Calculated properties

baryte (BaSO₄) / r²SCAN with HSE06 band edges (remark: only lower bounds) / p-type pinning level above the valence band edge 1.15 eV / n-type doping limit below the CBM 2.13 eV
orthorhombic AlWO₄ (010) surface (Cmmm), outermost layer O, subsurface AlWO₂ / r²SCAN+U / surface formation energy 1.01 J/m²
VAl1.5Pt1.5 (I4/mmm), random alloy / DFT (r2SCAN) / alloy mixing energy E_mix -178.9 meV atom⁻¹ / regular solution parameter Ω -0.954 eV per shared site / theoretical density 10.8 g cm⁻³ / volume in excess of the Vegard's law prediction 1.2 %
low quartz (SiO₂), C–H defect pair (C_O–Hᵢ) / hybrid DFT (HSE06) (remark: the host may rearrange around C_O–H_i(-3); C_O–H_i(-3) may not be converged; at or just beyond a band edge in HSE06) / charge-state transition level (−3/−1) referenced to the VBM 8.12 eV / charge-state transition level (−3/−1) under the CBM -0.34 eV